Simulation summary

Within harmonic transition-state theory on r²SCAN+rVV10//rev-vdW-DF2, the reaction MoCp(CO)2(NO)* → MoCp(CO)2* + NO* on Mo(110) precovered with 4.6 NH per nm² (1.75 nm² cell) (remark: the same calculation in rev-vdW-DF2 missed its lab check on clean surfaces' barriers; an adsorbed state may be short-lived; the saddle has no imaginary mode on a rigid slab; a lower path, on which other bonds change too, may exist; may be too fast, as any rise to the separated fragments isn't counted) is found to have a log10 k$_{fwd}$ (s⁻¹) at 200 °C of 3.9, a log10 k$_{fwd}$ (s⁻¹) at 300 °C of 5.4 and a log10 k$_{fwd}$ (s⁻¹) at 400 °C of 6.4.
Within harmonic transition-state theory on rev-vdW-DF2, HCOOH* → HCO* + OH* on CO-precovered Ir(211) (9.1 CO/nm²) (1.09 nm² cell) (remark: this method missed its lab check on clean surfaces' barriers) is found to have a log10 k$_{fwd}$ (s⁻¹) at 200 °C of 1.0, a log10 k$_{fwd}$ (s⁻¹) at 300 °C of 3.1, a log10 k$_{fwd}$ (s⁻¹) at 400 °C of 4.6, a log10 k$_b$ (s⁻¹ per site, unit coverages) at 300 °C of 6.9 and a log10 of the probability of reaction per impinging gas molecule at 300 °C, provided the layer does not block it of -9.7.
the loss of one H atom from adsorbed (CH$_3$)$_3$CNH$_2$ to the Rh(111) surface, leaving CH$_3$C(CH$_2$)(CH$_3$)NH$_2$* and H*, at a chlorine precoverage of 6.0 atoms per nm² (1.01 nm² cell) was studied in harmonic transition-state theory on RPBE//rev-vdW-DF2 (remark: the barrier may be too high, as the path starts above the reactants' lowest state; may be too fast, as any rise to the separated fragments isn't counted), where its log10 k$_{fwd}$ (s⁻¹) at 200 °C equals 1.5, its log10 k$_{fwd}$ (s⁻¹) at 300 °C equals 3.4 and its log10 k$_{fwd}$ (s⁻¹) at 400 °C equals 4.8.
Within harmonic transition-state theory on optB88-vdW//rev-vdW-DF2, the CH$_2$CHCH* → CHCHCH* + H* step on the (101) face of Al/Cu-terminated θ-CuAl$_2$ (remark: the same calculation in rev-vdW-DF2 missed its lab check on barriers; the surface itself rearranges) is found to have a log10 k$_{fwd}$ (s⁻¹) at 200 °C of 1.3, a log10 k$_{fwd}$ (s⁻¹) at 300 °C of 3.3, a log10 k$_{fwd}$ (s⁻¹) at 400 °C of 4.8 and a log10 k$_b$ (s⁻¹ per site, unit coverages) at 300 °C of 4.8.
the reaction Ru(cymene)(chd)* → Ru(cyclo[CH2CHCHCHCHCH])(cymene)* + H* on Ru(10-15) precovered with 5.9 CO per nm² (1.69 nm² cell, chd: 1,3-cyclohexadiene, cymene: p-cymene) was studied in harmonic transition-state theory on rev-vdW-DF2 (remark: this method missed its lab check on clean surfaces' barriers; an adsorbate's ring lies on the surface, and has nearly left its metal; the barrier may be too high, as the path starts above the reactants' lowest state; may be too fast, as any rise to the separated fragments isn't counted), where its log10 k$_{fwd}$ (s⁻¹) at 200 °C equals 10.0, its log10 k$_{fwd}$ (s⁻¹) at 300 °C equals 10.5 and its log10 k$_{fwd}$ (s⁻¹) at 400 °C equals 10.9.
Within harmonic transition-state theory on rev-vdW-DF2, the decomposition of SiCl$_3$CH$_3$* into SiCl$_2$CH$_3$* and Cl* over Si/Ti-terminated TiSi$_2$(131) in the C54 phase (lattice constants ordered a < b < c) (remark: this method missed its lab check on barriers) is found to have a log10 k$_{fwd}$ (s⁻¹) at 200 °C of 9.9, a log10 k$_{fwd}$ (s⁻¹) at 300 °C of 10.3, a log10 k$_{fwd}$ (s⁻¹) at 400 °C of 10.6, a log10 k$_b$ (s⁻¹ per site, unit coverages) at 300 °C of -8.7 and a log10 of the reaction probability per incident gas molecule at 300 °C of 0.0.
Within harmonic transition-state theory on RPBE//rev-vdW-DF2, the reaction Ni(CH2CHCH2)(Cp)* → Ni(CH2CHCH2)* + (Cp)* on Al-terminated NiAl(100) is found to have a log10 k$_{fwd}$ (s⁻¹) at 200 °C of 12.1, a log10 k$_{fwd}$ (s⁻¹) at 300 °C of 12.3, a log10 k$_{fwd}$ (s⁻¹) at 400 °C of 12.4, a log10 k$_b$ (s⁻¹ per site, unit coverages) at 300 °C of 0.7 and a log10 of the reaction probability per incident gas molecule at 300 °C of 0.0.
the reaction Hf(HN(CH3)2)(N(CH3)2)2N* → Hf(N(CH3)2)2N* + HN(CH3)2* on Hf/N-terminated HfN(100) was studied in harmonic transition-state theory on rev-vdW-DF2 (remark: this method missed its lab check on barriers; no saddle, and the path may rise further), where its log10 k$_{fwd}$ (s⁻¹) at 200 °C equals 4.3, its log10 k$_{fwd}$ (s⁻¹) at 300 °C equals 6.1, its log10 k$_{fwd}$ (s⁻¹) at 400 °C equals 7.4 and its log10 k$_b$ (s⁻¹ per site, unit coverages) at 300 °C equals 6.8.
the reaction SiH3N(CH3)2* → N(CH3)2* + SiH3* on Si-terminated CoSi2(111) precovered with 4.0 (Cp) per nm² (1.49 nm² cell) was studied in harmonic transition-state theory on r²SCAN+rVV10//rev-vdW-DF2 (remark: the same calculation in rev-vdW-DF2 missed its lab check on clean surfaces' barriers; an adsorbed state may be short-lived; the layer has a lower arrangement that the search missed; the barrier may be too high, as the path starts above the reactants' lowest state; the barrier may be too low, as DFT didn't follow the whole path; may be too fast, as any rise to the separated fragments isn't counted), where its log10 k$_{fwd}$ (s⁻¹) at 200 °C equals -11.4, its log10 k$_{fwd}$ (s⁻¹) at 300 °C equals -7.2 and its log10 k$_{fwd}$ (s⁻¹) at 400 °C equals -4.2.
Within harmonic transition-state theory on optB88-vdW//rev-vdW-DF2, the reaction Ni(acac)* + H* → Ni* + Hacac* on Ni/Si-terminated NiSi(010) (axes b < a < c) (Hacac: acetylacetone (enol), acac: acetylacetonate) (remark: the same calculation in rev-vdW-DF2 missed its lab check on barriers; the saddle is only one stage's, and another may be higher; DFT didn't follow the whole path) is found to have a log10 of the forward rate constant in s⁻¹ at 200 °C, per site at unit coverages of 1.7, a log10 of the forward rate constant in s⁻¹ at 300 °C, per site at unit coverages of 4.0, a log10 of the forward rate constant in s⁻¹ at 400 °C, per site at unit coverages of 5.7 and a log10 k$_b$ (s⁻¹ per site, unit coverages) at 300 °C of 2.0.